[PBE] Cs1 I2 Na1 O8 (R3̄m): m_e* = 0.62 m₀
[PBE] Bi1 Cl12 Cs4 Nb1 (R3̄m) (remark: doubtful): m_e* = 5.09 m₀
[PBEsol] Al1 O6 Sc3 (R3) (remark: doubtful): m_e* = 2.52 m₀
[PBE] Al1 In2 N6 Sc3 (C2/m), biaxially strained by +1.5% in the (001) plane: m_e* = 0.59 m₀
[PBE] O6 Pb1 Sr1 Ti2 (I4̄2m), biaxially strained by -1% in the (001) plane (remark: doubtful: the result may have an error that comes from the set-up or the analysis): m_e* = 0.66 m₀
[PBE] Mg1 O6 Zn5 (Cm): m_e* = 0.18 m₀
[PBEsol] ordered AlAs₀.₅Sb₀.₅ (P3m1): m_e* = 0.10 m₀
[r²SCAN] cristobalite-type BPO₄ (I4̄), uniaxially strained by -0.5% along [110]: m_e* = 0.56 m₀
[mBJ] F6 K2 Pb1 Sn1 (P4/mmm): m_e* = 0.60 m₀
[PBEsol] Ge1 Pt2 Si1 Ti2 (P4̄m2) (remark: doubtful): m_e* = 0.54 m₀
[vdW-DF-C09] S1 Se1 W1, 2D slab: m_e* = 0.49 m₀
[LDA] Mo2 Se3 Te5 W2 (P3m1), +2% axial strain along [0001] at fixed cross-section (remark: doubtful): m_e* = 0.46 m₀
[PBEsol] ordered W₀.₇₅Mo₀.₂₅O₃ (P4/mmm) (remark: doubtful: the gap is so narrow that the bands may be inverted): m_e* = 0.21 m₀
[r²SCAN] Mg1 O6 Si2 Zn1 (Cm): m_e* = 0.39 m₀
[r2SCAN+D4] In1 S1, 2D slab, uniaxially strained in-plane by +0.8%, normal to a shortest lattice vector: m_e* = 0.25 m₀
[PBE] Hf2 O8 Si1 Zr1 (Pmm2), using the Hf₂ZrTiO₈ cell parameters: m_e* = 0.37 m₀